Calculated properties

formula, case, method, remark, net areal density of W atoms added per cycle at 100 °C [atoms/nm²]
"thermal ALD of tungsten films on W(110) from WBr5, with HCOOH as the second reactant", "doses: 10 Pa for 2 s then 100 Pa for 10 s, with 5 s purges", a mean-field microkinetic model on optB88-vdW//rev-vdW-DF2 (worse than guessing on published processes), "this model missed its lab check; saturation is unsure, as dense layers rebuild the surface; no growth of W, with solid WO2 favoured; that may be false, as this functional puts deposition too far uphill", 0.00